{"formula": "TaSbO5", "sg": "P1", "case": "P1 order with 67% unlike pairs", "xc": "SevenNet-l3i5 (machine-learned potential)", "bulk elastic modulus [GPa]": 175}
{"formula": "sodium lithium bismuth oxide (NaLiBi2O6)", "sg": "#146", "xc": "SevenNet-l3i5 (machine-learned potential)", "bulk elastic modulus [GPa]": 53}
{"formula": "thallium telluride (Tl2Te5)", "sg": "#87", "xc": "r²SCAN+rVV10", "bulk elastic modulus [GPa]": 21}
{"formula": "yttrium antimonide (YSb)", "sg": "#216", "xc": "DFT-PBEsol", "bulk elastic modulus [GPa]": 40, "observed": "YSb (Fm-3m): bulk modulus 58 GPa"}
{"formula": "cobalt chloride (CoCl2)", "sg": "#164", "xc": "rev-vdW-DF2", "bulk elastic modulus [GPa]": 27, "observed": "CoCl2 (R-3m): bulk modulus 22.9 GPa"}
{"formula": "strontium calcium cobalt oxide (SrCaCo2O4)", "sg": "#139", "xc": "SevenNet-0 (machine-learned potential)", "bulk elastic modulus [GPa]": 92}
{"formula": "O3-CoNaO2", "sg": "#166", "xc": "DFT-PBEsol", "bulk elastic modulus [GPa]": 153}
{"formula": "B2NP", "sg": "#156", "xc": "DFT-PBEsol", "bulk elastic modulus [GPa]": 224}